DFT results

* HfFe₄P₂ (P4₂/mnm): r2SCAN DOS at E_F 0.56 per eV per atom
* Ga₂Al₅ (R3̄m): r2SCAN DOS at E_F 0.39 per eV per atom
* CaLa2YIr (P4/mmm): r2SCAN DOS at E_F 1.33 per eV per atom
* CaMgAu₂Zn₂ (P3̄m1): r2SCAN DOS at E_F 0.37 per eV per atom
* Ti₈Al₃ (C2/m): r2SCAN DOS at E_F 0.68 per eV per atom
* Au₂BiSb₂ (R3̄m): r²SCAN+rVV10 DOS at E_F 0.45 per eV per atom
* Y5NiRu4 (P4/mmm): r2SCAN DOS at E_F 0.47 per eV per atom
* Mn2MoAl (P4/mmm): r2SCAN DOS at E_F 0.59 per eV per atom
* Y6SnTe3S2 (C2/m): r²SCAN+rVV10 DOS at E_F 0.42 per eV per atom
* CuGa12Al6 (R-3): r2SCAN DOS at E_F 0.39 per eV per atom
* Y₂ScCu (P4mm): r2SCAN DOS at E_F 0.93 per eV per atom
* YNiP2 (P4/nmm): r2SCAN DOS at E_F 0.71 per eV per atom